DFT results

formula; symmetry; system; method; remark; result
alpha-Al2O3; R-3c; F on O's site next to interstitial H, charge +1, spin 1/2, about C1 symmetry; DD-PBE0 on HSE06 geometries; this charge is never the stable one; "net spin on all the Al atoms 0.01 electrons; net spin on all the F atoms 0.03 electrons; net spin on all the H atoms 0.67 electrons; net spin on all the O atoms 0.28 electrons"
decomposition of surface-bound CH3C(CH)NC(CH3)NC(CH2)CH2 to surface-bound CH3C(C)NC(CH3)NC(CH2)CH2 and hydrogen adatom on Cu(111); -; -; harmonic transition-state theory on rev-vdW-DF2; this method missed its lab check on barriers; "log10 of the forward rate constant in s⁻¹ (200 °C) -3.5; log10 of the forward rate constant in s⁻¹ (300 °C) -0.6; log10 of the forward rate constant in s⁻¹ (400 °C) 1.4; log10 of the backward rate constant in s⁻¹ (300 °C, per site at unit coverages) 7.2"
amorphous porous organosilicate (SiCOH) with a 2:3 molar ratio of methyl groups to silicon (Si27C18O45H54 structural model); -; reaction Si-O + NH3 → Si-NH2 + H-O of one molecule with one Si-O bond, at a typical Si–O–Si linkage of 141°, breaking bond 1.62 Å, target Si bonded to 3 O and 1 C, leaving O to 2 Si; r²SCAN on r²SCAN+rVV10 geometries; "the same calculation in r2SCAN+rVV10 missed its lab check on reaction energies; the glass is a bond-switching model"; reaction energy (from the free gas and the empty glass, negative if favourable) 0.78 eV
Mo3Si; Pm-3n, no. 223; vacant Si site (Va_Si); r²SCAN; this method missed its lab check on diffusion in compounds; "migration barrier 4.62 eV; activation energy of diffusion, formation plus migration (stoichiometric crystal at 300 °C) 7.64 eV; migration barrier counted from the lowest metastable state on its path 3.76 eV"
the gas-phase dissociative electron attachment e⁻ + SiH2Ph → SiH2⁻ + Ph; -; -; CCSD(T)//ωB97X-D3(BJ); not checked against measurements; thermochemical threshold energy at 0 K 2.18 eV
t-Hf0.5Zr0.5O2:Gd (P42/nmc) with 6.25% Gd on the cation sublattice and 1.56% charge-compensating V_O on the O sublattice; -; Hf15Zr15Gd2O63 SQS supercell, one configuration, matched to the polar phase's (111) plane at +3% biaxial strain, own lowest-energy orientation; PBEsol; "the same calculation in r2SCAN+rVV10 missed its lab check; the tetragonal cell is distorted, and is tetragonal only on average"; "mean static permittivity (at fixed strain) 34.1; static permittivity normal to the film (at fixed strain, with its fourfold axis at about 55° to the film's normal) 24.9; lowest principal static permittivity (at fixed strain) 23.7; middle principal static permittivity (at fixed strain) 28.7; highest principal static permittivity (at fixed strain) 49.9"
α-cristobalite SiO2(101) with 4.9 single silanols per nm²; -; etch step (*O)3SiF + PF5(g) → (*O)2SiF2 + *OPF4 (PF5 breaking the Si-O back bond), 1.63 nm² cell; transition-state theory on HSE06-D3(BJ)//r²SCAN+rVV10; r2SCAN+rVV10 missed its lab check on barriers; "log10 of the rate of crossing the barrier in s⁻¹ (from the gas at 1 Torr, per free site, 25 °C) -17.1; log10 of the rate of crossing the barrier in s⁻¹ (from the gas at 1 Torr, per free site, 250 °C) -9.9; log10 of the rate of crossing the barrier in s⁻¹ (from the gas at 1 Torr, per free site, 600 °C) -5.8; log10 of the rate constant of crossing the barrier in s⁻¹ (from the adsorbed state, 25 °C) -10.4; log10 of the rate constant of crossing the barrier in s⁻¹ (from the adsorbed state, 250 °C) -1.6; log10 of the rate constant of crossing the barrier in s⁻¹ (from the adsorbed state, 600 °C) 3.1"
HfN; Fm-3m, no. 225; randomly distributed Si_Hf substitutional defects, 5.8 defects per 100 lattice sites, i.e. 12% of the Hf sublattice; PBEsol; -; "density 13.1 g/cm³; volume change from the perfect crystal with as many sites (uncertain by 0.5 points or more) -1.7 %"
CCO on Mo(110); -; -; optB88-vdW//rev-vdW-DF2; the same calculation in rev-vdW-DF2 missed its lab check; formation energy (against CH4(g), H2O(g) and H2(g)) 1.95 eV
the gas-phase reaction Si(CH2tBu)(NMe2)3 → Si(NMe2)3 + CH2tBu; -; -; a collision-limit estimate on r²SCAN-D4//PBE0-D3(BJ); not checked against measurements; "log10 of an upper bound on the high-pressure rate constant in s⁻¹ (200 °C) -14.2; log10 of an upper bound on the high-pressure rate constant in s⁻¹ (300 °C) -7.9; log10 of an upper bound on the high-pressure rate constant in s⁻¹ (400 °C) -3.5"
C; Fd-3m, no. 227; H–vacancy complex (H_i–Va_C), charge -2, spin 1/2, about Cs symmetry, nucleus: C with 1 H at 1.10 Å and 3 C at 1.51 to 1.52 Å, 2.71 Å from the atom with the most spin; HSE06; -; "isotropic ¹³C hyperfine coupling a -8.32 MHz; axial ¹³C hyperfine coupling b (A∥ = a + 2b) -0.61 MHz; net spin on the atom (in its Voronoi cell) -0.001 electrons; net s spin on the atom (in its PAW sphere) -0.001 electrons; net p spin on the atom (in its PAW sphere) -0.002 electrons"
Si(100)-(2×1) with H-Si-Si-H surface dimers (one H per dimer atom); -; reaction Si-H* + TiI4 → Si-TiI3* + HI, at a gas pressure of 10 Pa, in a 1.18 nm² simulation cell; transition-state theory on HSE06-D3(BJ)//r²SCAN+rVV10; "r2SCAN+rVV10 missed its lab check on sticking probabilities; with estimated vibrations"; log10 of the rate constant of the reaction from the adsorbed state in s⁻¹ (250 °C) -1.0